DFT results

According to r2SCAN+rVV10 on rescaled r2SCAN geometries, a Br interstitial defect (Brᵢ) in Al₂Au (Fm-3m) (stablest site, Br surrounded by 4 Al and 1 Au atoms, host Au shifted off lattice sites, Br reservoir: Br₂ gas) (remark: not checked against measurements; the lowest interstitial has a host atom off its site, which may take a high barrier to reach; in the undisturbed crystal it would dissolve less, bind to vacancies much more strongly and perhaps move faster) has a solution energy E_sol excluding zero-point energy of 2.81 eV and a solution energy including r2SCAN zero-point energy of 2.82 eV.
At the RPBE on r2SCAN geometries level, a Pd atom occupying a N lattice site (Pd_N) in NW₂ (I4₁/amd) (remark: not checked against measurements; the host's order may not be its lowest) shows a Pd impurity formation energy, referenced to bulk Pd and N₂ of 5.47 eV.
At the DFT-r2SCAN level, O trapped at a vacancy of Ta in Ta2C (P-3m1) (O next to 5 Ta and 1 C, host C displaced off the lattice sites, including the vacancy's formation, O taken from O2 gas, removed Ta referred to the pure element) (remark: not checked against measurements) shows a solution energy E_sol excluding zero-point energy of 1.68 eV and an E_sol (with ZPE) of 1.72 eV.
According to RPBE on r2SCAN geometries, a K atom occupying a Si lattice site (K_Si) in CoSi₂ (Fm-3m) (remark: not checked against measurements) has a solution energy of K relative to bulk K and bulk Si of 5.98 eV.
At the PBEsol on r2SCAN geometries level, a Cd atom occupying a Si lattice site (Cd_Si) in RhSi (Pnma) (chemical potentials bounded by the elemental phases or spontaneous vacancy formation, competing compounds not considered) (remark: not checked against measurements) shows a solution energy of Cd under Rh-rich conditions, relative to bulk Cd of 1.02 eV and a solution energy of Cd under Si-rich conditions, relative to bulk Cd of 2.79 eV.
At the RPBE on rescaled r2SCAN geometries level, interstitial C in ZrB2 (P6/mmm) (most stable site, C next to 2 B, C taken from diamond) (remark: not checked against measurements) shows a solution energy E_sol excluding zero-point energy of 4.35 eV.
At the HSE06 on r2SCAN geometries level, interstitially incorporated Pd in amorphous HfO₂ (q = +2, EF = Eg/2 above the VBM, average of the lowest-energy sites of all cells) (remark: not checked against measurements; a learned potential made the glass; the glass settled further in some cells) shows a solution energy (atomic Pd reference) of -0.95 eV.
At the DFT-r2SCAN level, interstitial Ir in ZrN (Fm-3m) (remark: not checked against measurements; it pushes an atom of N off its site) shows an Ir defect formation energy (reference: elemental bulk Ir) of 8.40 eV.
At the RPBE on rescaled r2SCAN geometries level, sulfur trapped by the silicon vacancy in Si₂V (P6₂22) (S coordinated by 5 V and 7 Si, vacancy formation energy included, S from H₂S releasing H₂, removed Si referenced to elemental Si) (remark: not checked against measurements) shows a solution energy E_sol excluding zero-point energy of 1.28 eV and a solution energy including r2SCAN zero-point energy of 1.20 eV.
According to r2SCAN+rVV10 on rescaled r2SCAN geometries, chlorine trapped by the aluminum vacancy in AlCTi₂ (P6₃/mmc) (Cl coordinated by 6 Ti and 6 Al, vacancy formation energy included, Cl from HCl releasing H₂, removed Al referenced to elemental Al) (remark: not checked against measurements) has a solution energy E_sol excluding zero-point energy of 0.95 eV and a solution energy including r2SCAN zero-point energy of 0.93 eV.
According to HSE06 on r2SCAN geometries, one Ta interstitial in carbon-doped oxide (SiCOH) with one in four bridges being CH₂ (q = +2, EF = Eg/2 above the VBM, average of the lowest-energy sites of all cells) (remark: not checked against measurements; the glass is a bond-switching model) has a solution energy (atomic Ta reference) of -2.01 eV.
According to PBEsol on r2SCAN geometries, Fe on Ta's site in Ta2N (P-31m) (rich limits set by the pure elements or spontaneous vacancies, ignoring other compounds) (remark: not checked against measurements) has a solution energy of Fe under Ta-rich conditions, relative to bulk Fe of 2.10 eV and a solution energy of Fe under N-rich conditions, relative to bulk Fe of 0.52 eV.
At the PBEsol on rescaled r2SCAN geometries level, bromine trapped by the silicon vacancy in Si₂Ti (Cmcm) (energetically preferred Si site, Br adjacent to 4 Ti and 8 Si, includes forming the vacancy, bromine uptake from HBr giving off H₂, removed atom going to pure silicon) (remark: not checked against measurements) shows a solution energy E_sol excluding zero-point energy of 3.43 eV and a solution energy including r2SCAN zero-point energy of 3.43 eV.
At the RPBE on r2SCAN geometries level, an Os atom occupying a Si lattice site (Os_Si) in NiSi (Pnma) (chemical potentials bounded by the elemental phases or spontaneous vacancy formation, competing compounds not considered) (remark: not checked against measurements) shows a solution energy of Os under Ni-rich conditions, relative to bulk Os of 2.03 eV and a solution energy of Os under Si-rich conditions, relative to bulk Os of 2.96 eV.
At the optB86b-vdW on r2SCAN geometries level, an Y atom occupying a Ru lattice site (Y_Ru) in RuSi (Pm-3m) (remark: not checked against measurements; may not be converged with the cell's size) shows a solution energy of Y relative to bulk Y and bulk Ru of 3.21 eV.
At the optB86b-vdW on r2SCAN geometries level, a Re interstitial defect (Reᵢ) in SiTi (Pnma) (remark: not checked against measurements; it pushes an atom of Si off its site) shows a Re defect formation energy (reference: elemental bulk Re) of 4.94 eV.